With PET-OMAD-S (machine-learned potential), we obtain for an Arᵢ⁰ center in InAlP₂ (space group No. 115) (32-atom supercell, referenced to the pure elements) a defect formation enthalpy ΔH_f of 4.28 eV. Calculations on a V_Ti⁰ center (site 2 of 2) in Zr₂Ti₄MoN₇ (space group No. 2) (42-atom supercell, referenced to the pure elements) with r2SCAN+D3(BJ) yield a defect formation enthalpy ΔH_f of 2.83 eV. With DFT-r2SCAN, we obtain for a Cᵢ⁰ center in Hf₂TaNbC₄ (space group No. 166) (32-atom supercell, referenced to the pure elements) a defect formation enthalpy ΔH_f of 4.69 eV. Calculations on a V_Sr⁰ center in Sr₂Cu₄GeP₃ (space group No. 115) (40-atom supercell, referenced to the pure elements) with DFT-PBEsol yield a defect formation enthalpy ΔH_f of 3.72 eV.